Simulation summary

Compound	Space group	Case	Theory	Remark	Result
BaSrHf2O6	P4/mmm	-1.5% isotropic strain within the (001) plane	DFT-PBEsol	doubtful	energy relative to the unstrained structure 8.828 meV per atom
InGa3O6	Cm	+1.2% isotropic strain within the (100) plane	DFT-PBE	-	energy relative to the unstrained structure 1.497 meV per atom; mean in-plane normal stress in the tension-positive convention 1.754 GPa
Hg4Zn4S3Te5	P3m1	uniaxial strain ∥ [1-100]: +3.6%	DFT-PBEsol	-	energy relative to the unstrained structure 4.119 meV per atom; axial stress under uniaxial loading (tensile positive) 1.311 GPa
CoPtSi2	P2_1	-1% isotropic strain within the (001) plane	MACE-MPA-0 (machine-learned potential)	-	energy relative to the unstrained structure 0.593 meV per atom; mean in-plane normal stress in the tension-positive convention -0.741 GPa
BN	Fmm2	-2.4% uniaxial strain along [100]	GFN1-xTB (tight binding)	-	energy relative to the unstrained structure 13.32 meV per atom; axial stress under uniaxial loading (tensile positive) -19.34 GPa
In3AlSb4	R3m	+3% isotropic strain within the (0001) plane	PET-OMat-S (machine-learned potential)	-	energy relative to the unstrained structure 15.89 meV per atom; mean in-plane normal stress in the tension-positive convention 2.284 GPa
YbH2 (ytterbium(II) hydride)	Pnma	+2% [100] uniaxial strain, lateral dimensions fixed	DFT-PBEsol	4f levels left out	energy relative to the unstrained structure 0.959 meV per atom
InAlPAs	R3m	-1% isotropic strain within the (10-10) plane	PET-MAD-S 1.6 (machine-learned potential)	-	energy relative to the unstrained structure 1.963 meV per atom; mean in-plane normal stress in the tension-positive convention -1.290 GPa
Sr4In2PN	Amm2	uniaxial strain ∥ [100]: -1%	PET-OMAD-S (machine-learned potential)	-	energy relative to the unstrained structure 0.512 meV per atom; axial stress under uniaxial loading (tensile positive) -0.562 GPa
SiO2 (silicon(IV) oxide)	C2/c	-0.8% isotropic strain within the (010) plane	DFT-PBE	-	energy relative to the unstrained structure 0.738 meV per atom; mean in-plane normal stress in the tension-positive convention -0.652 GPa
Si2GeSn	P-4m2	-3% uniaxial strain along [001]	DFT-r2SCAN	-	energy relative to the unstrained structure 6.604 meV per atom; axial stress under uniaxial loading (tensile positive) -2.827 GPa
Sn4SiGe3	P3m1	+3% isotropic strain within the (0001) plane	DFT-r2SCAN	doubtful	energy relative to the unstrained structure 19.42 meV per atom
orthorhombic MnCoSi	-	under +1.5% shear between [010] and [100]	MACE-MPA-0 (machine-learned potential)	-	energy relative to the unstrained structure 1.129 meV per atom; τ_shear 2.017 GPa
wurtzite ZnS	P63mc	-0.75% biaxial strain in the (10-10) plane	Stillinger-Weber (force field)	-	energy relative to the unstrained structure 0.718 meV per atom; mean in-plane normal stress in the tension-positive convention -0.780 GPa
B2 iron monoaluminide	-	+2.4% isotropic strain within the (001) plane	MEAM (force field)	-	energy relative to the unstrained structure 4.938 meV per atom; mean in-plane normal stress in the tension-positive convention 2.718 GPa
GeSi3	Cm	uniaxial strain ∥ [100]: -1.5%	Tersoff (force field)	-	energy relative to the unstrained structure 2.058 meV per atom; axial stress under uniaxial loading (tensile positive) -2.115 GPa
WSeTe	-	2D sheet, in-plane strain: +2.4%, biaxial	DFT-PBEsol	-	energy relative to the unstrained structure 14.51 meV per atom; avg. in-plane σ2D (tension > 0) 2.846 N/m
CrNbO4 (chromium orthoniobate)	Cmmm	uniaxial strain ∥ [010]: +0.75%	MACE-MPA-0 (machine-learned potential)	-	energy relative to the unstrained structure 0.600 meV per atom; axial stress under uniaxial loading (tensile positive) 2.236 GPa
In2Ga2AlP5	Cm	(010)-plane biaxial strain: +2%, cell clamped out of plane	GFN1-xTB (tight binding)	-	energy relative to the unstrained structure 9.368 meV per atom; mean in-plane normal stress in the tension-positive convention 3.067 GPa
Li2GeS3 (lithium metathiogermanate)	Cc	under +1.12% shear between [001] and [010]	PBE+D3(BJ)	doubtful: it includes the strain energy of another functional's geometry	energy relative to the unstrained structure 0.184 meV per atom
TiMoAl6	P4/mmm	-3.6% isotropic strain within the (001) plane	PET-OMAD-S (machine-learned potential)	-	energy relative to the unstrained structure 38.84 meV per atom; mean in-plane normal stress in the tension-positive convention -12.45 GPa
Pb3SiS8	R-3m	(0001)-plane biaxial strain: +1.6%, cell clamped out of plane	DFT-PBEsol	doubtful: it includes the strain energy of another functional's geometry	energy relative to the unstrained structure -3.434 meV per atom
CoFe	P-6m2	-1% isotropic strain within the (0001) plane	SevenNet-l3i5 (machine-learned potential)	-	energy relative to the unstrained structure 3.458 meV per atom; mean in-plane normal stress in the tension-positive convention -5.426 GPa
GeSi2N4	P2_1/m	uniaxial strain ∥ [001]: +1%	SevenNet-0 (machine-learned potential)	-	energy relative to the unstrained structure 0.942 meV per atom; axial stress under uniaxial loading (tensile positive) 2.696 GPa
Cu2CdSnO4	C2/m	-1.2% isotropic strain within the (100) plane	DFT-PBEsol	-	energy relative to the unstrained structure 2.432 meV per atom; mean in-plane normal stress in the tension-positive convention -2.109 GPa
CdZnSnO4	Pmma	-1.6% biaxial strain in the (001) plane	vdW-DF-cx	-	energy relative to the unstrained structure 3.869 meV per atom; mean in-plane normal stress in the tension-positive convention -3.078 GPa
Al2TeSe	R3m	under +2.25% shear between [11-20] and [0001]	DFT (LDA)	-	energy relative to the unstrained structure 0.381 meV per atom; τ_shear 0.202 GPa
MgZnBi4O12	Pm	+0.8% isotropic strain within the (001) plane	PET-OMat-S+D3(BJ) (machine-learned potential)	-	energy relative to the unstrained structure 1.103 meV per atom; mean in-plane normal stress in the tension-positive convention 1.552 GPa
Cd4Hg2STe5	P3m1	+2% uniaxial strain along [0001]	MACE-MPA-0 (machine-learned potential)	-	energy relative to the unstrained structure 2.151 meV per atom; axial stress under uniaxial loading (tensile positive) 0.993 GPa
In2Ga5N7	I-4m2	-1.6% isotropic strain within the (001) plane	SevenNet-0+D3(BJ) (machine-learned potential)	-	energy relative to the unstrained structure 3.861 meV per atom; mean in-plane normal stress in the tension-positive convention -3.122 GPa
HfTi3O8	Pmmm	uniaxial strain ∥ [010]: +0.8%	DFT-PBEsol	-	energy relative to the unstrained structure 0.729 meV per atom; axial stress under uniaxial loading (tensile positive) 3.083 GPa
FePt2Ni	P4/mmm	under +2.25% shear between [100] and [001]	PET-OMat-S (machine-learned potential)	-	energy relative to the unstrained structure 2.546 meV per atom; τ_shear 2.643 GPa